{"compound": "amorphous InGaZnO4 with a surface OH density of 6.9 nm⁻²", "system": "band of the rock of CH3 bonded to C (mixed with the C-C stretch of CH3 bonded to C; the lower in wavenumber of 2 such; one mode per cell) at the reacting site before the step O-H* + O-SiH2(NEt2)* → (O)2SiH2* + HNEt2 (earlier: SiH2(NEt2)2 binds at O-H and loses NEt2 as HNEt2), supercell cross-section 1.2 nm²", "method": "GGA-PBEsol", "remark": "not checked against measurements; one small patch, and a learned potential made the glass; rough, from few k-points", "IIR per cell (in-plane, x + y) [km/mol]": 0.0}
{"compound": "amorphous HfO2 with a surface OH density of 6.7 nm⁻²", "system": "band of the O-H stretch of hydrogen-bonded OH bonded to two Hf (the lower in wavenumber of 2 such; one mode per cell) at the reacting site after the step O-H* + O-HfCl3* → (O)2HfCl2* + HCl (earlier: HfCl4 binds at O-H and loses Cl as HCl), supercell cross-section 1.2 nm²", "method": "r2SCAN+rVV10", "remark": "not checked against measurements; one small patch, and a learned potential made the glass; the product may have lower forms", "infrared intensity per cell for polarization perpendicular to the surface [km/mol]": 33}
{"compound": "clean Ru(0001)", "system": "band of the Si-F stretch of F bonded to Si (the higher in wavenumber of 2 such; one mode per cell) at the reacting site before the step F* + SiF3* → SiF4 (earlier: SiF4 dissociates at its bond to F), supercell cross-section 1.0 nm²", "method": "r2SCAN+rVV10", "remark": "not checked against measurements", "infrared intensity per cell for polarization perpendicular to the surface [km/mol]": 76}
{"compound": "α-cristobalite SiO2(101) with a single-silanol density of 4.9 nm⁻²", "system": "band of the O-H stretch of hydrogen-bonded OH bonded to Hf and Si (one mode per cell) at the reacting site before the step O-HfCl3* + O → O-HfOCl2* + Cl (earlier: HfCl4 binds at O-H and loses Cl as HCl), supercell cross-section 1.6 nm²", "method": "rev-vdW-DF2", "remark": "not checked against measurements", "infrared intensity per cell for polarization perpendicular to the surface [km/mol]": 0.7}
{"compound": "(0001) surface of β-Si3N4 bearing 6.0 NH2 and 6.0 NH per square nanometer", "system": "band of the skeletal bend at C bonded to three C and Ru (mixed with the C-C stretch of CH2 bonded to two C; antisymmetric Ru-C stretch of CH bonded to two C and Ru; the lower in wavenumber of 2 such; one mode per cell) at the reacting site after the step N-H* + Ru(EtCp)(dmpd) → N-Ru(EtCp)* + Hdmpd (dmpd = 2,4-dimethylpentadienyl), supercell cross-section 1.5 nm²", "method": "GGA-PBEsol", "remark": "not checked against measurements; the product may have lower forms", "infrared intensity per cell for polarization perpendicular to the surface [km/mol]": 0.0}
{"compound": "otherwise H-saturated Si(110) surface", "system": "band of the bend of SiH bonded to Ge and two Si (mixed with the bend of SiH bonded to three Si; 2 modes per cell) at the reacting site after the step Cl* + H* → HCl(g) (at two bonded surface atoms (Si-Cl and Ge-H)), supercell cross-section 1.3 nm²", "method": "r2SCAN+rVV10", "remark": "not checked against measurements; the product may have lower forms", "infrared intensity per cell for polarization perpendicular to the surface [km/mol]": 1.7}
{"compound": "bare Mo(110)", "system": "band of the Mo-C stretch of C bonded to three Mo, O and W (the lower in wavenumber of 2 such; one mode per cell) at the reacting site after the step W(CO)6 → W(CO)5* + CO*, 1.1 nm² cell", "method": "r2SCAN+rVV10", "remark": "not checked against measurements; the product may have lower forms", "infrared intensity per cell for polarization perpendicular to the surface [km/mol]": 0.0}
{"compound": "clean Ir(111)", "system": "band of the umbrella of CH3 bonded to N (mixed with the antisymmetric deformation of CH3 bonded to N; 7 modes per cell) at the reacting site after the step Hf(NMe2)4 → Hf(NMe2)3* + NMe2*, supercell cross-section 1.0 nm²", "method": "rev-vdW-DF2", "remark": "not checked against measurements; the product may have lower forms", "infrared intensity per cell for polarization perpendicular to the surface [km/mol]": 2.1}
{"compound": "clean W(110)", "system": "band of the skeletal bend at C bonded to three C and Ru (mixed with the rock of CH3 bonded to C; the highest in wavenumber of 3 such; one mode per cell) at the reacting site after the step Ru(dmbd)(CO)3 → Ru(dmbd)(CO)2* + CO* (dmbd = 2,3-dimethylbutadiene), supercell cross-section 1.1 nm²", "method": "r2SCAN+rVV10", "remark": "not checked against measurements; the product may have lower forms", "infrared intensity per cell for polarization perpendicular to the surface [km/mol]": 0.1}
{"compound": "bare AlN(10-10)", "system": "band of the symmetric N-C stretch of CH3 bonded to N (the lower in wavenumber of 2 such; one mode per cell) at the reacting site after the step Hf(NMe2)4 → Hf(NMe2)3* + NMe2*, 0.9 nm² cell", "method": "GGA-PBEsol", "remark": "not checked against measurements; the product may have lower forms; rough, from few k-points", "IIR per cell (in-plane, x + y) [km/mol]": 18}
{"compound": "clean Ge(001)-(2×1) surface", "system": "band of the Ge-Si stretch of SiH2 bonded to C and Ge (one mode per cell) at the reacting site after the step SiH3CH3(g) → SiH2CH3* + H* (at the two atoms of one dimer (bare Ge and bare Ge)), supercell cross-section 2.6 nm²", "method": "GGA-PBEsol", "remark": "not checked against measurements; the product may have lower forms", "infrared intensity per cell for polarization perpendicular to the surface [km/mol]": 0.0}